When AlRuCrV [F-43m] is calculated with r²SCAN, the shortest Cr–Al bond length is 2.59 Å, the shortest V–Cr bond length is 2.59 Å and the shortest V–Ru bond length is 2.59 Å.

When Co3Ca4C5 [P-1] is calculated with r²SCAN, the largest spin magnetic moment in an atom-centered sphere is 1.48 Bohr magnetons.